transition-state theory on r2SCAN+rVV10 run on amorphous Al2O3 with 7.2 OH per nm², reaction C6H5O* + H* → phenol at a full inhibitor layer of phenol (bound by phenol + OH* → C6H5O* + H2O; 3.6 per nm²), 1.11 nm² cell (remark: this method missed its lab check on layers' densities and losses; one patch of a glass that a learned potential made; the slab has a lower form) finished: decadic logarithm of the rate constant for release of the gaseous product from the surface in s⁻¹ at 250 °C = 10.2
transition-state theory on r2SCAN+rVV10 run on amorphous SiO₂ film surface with an areal OH density of 4.1/nm², reaction C2H6ClOSi* + H* → C2H7ClOSi at a full inhibitor layer of dichlorodimethylsilane (bound by SiMe2Cl2 + H* → SiC2H6Cl* + HCl; 2.8 per nm²), simulation cell cross-section 1.45 nm² (remark: this method missed its lab check on layers' densities and losses; one patch of a glass that a learned potential made; the slab has a lower form) finished: decadic logarithm of the rate constant for release of the gaseous product from the surface in s⁻¹ at 250 °C = 12.4
transition-state theory on optB88-vdW//r2SCAN+rVV10 run on amorphous Si3N4 with 4.3 NH2 and 4.3 NH per nm², reaction [C6H4N3]* + Mo(CO)6 → [C6H4N3]Mo(CO)5* + CO at a full inhibitor layer of benzotriazole (bound by benzotriazole + NH2* → C6H4N3* + NH3; 3.4 per nm²), less one molecule per cell,, 1.16 nm² cell, gas at 10 Pa (remark: not checked against measurements; its edge-sharing tetrahedra may be unusually reactive; one patch of a glass that a learned potential made; the separated products may be too high; the slab has a lower form; with estimated vibrations) finished: decadic logarithm of the rate constant for release of the gaseous product from the surface in s⁻¹ at 250 °C = 12.9
transition-state theory on r2SCAN+rVV10 run on bare Ru(0001) surface, reaction C6H17N2Si* + H2 → SiMe2(NMe2)2 + H* at a full inhibitor layer of bis(dimethylamino)dimethylsilane (bound by SiMe2(NMe2)2 → SiC6H17N2* + ½ H2; 1.9 per nm²), 1.57 nm² supercell, gas pressure 10 Pa (remark: this method missed its lab check on layers' densities and losses; the reference surface relaxed to a lower form) finished: decadic logarithm of the rate constant for release of the gaseous product from the surface in s⁻¹ at 250 °C = 9.2, log10 γ (γ = reaction probability per collision) at 250 °C = -4.6